reaction Ru(acac)* + H* → Ru* + Hacac* on Ru(10-15), Hacac: acetylacetone (enol), acac: acetylacetonate | rev-vdW-DF2 (remark: this method puts whole depositions too far uphill) | reaction energy with each species adsorbed separately: 0.52 eV
clean Mo(110), reaction OctPO3H2 → C8H18O3P* + H* (by O-H scission; OctPO3H2 = octylphosphonic acid), 1.54 nm² cell | rev-vdW-DF2//r²SCAN+rVV10 (remark: not checked against measurements) | energy change from isolated reactants to adsorbed products, surface annealed: -3.74 eV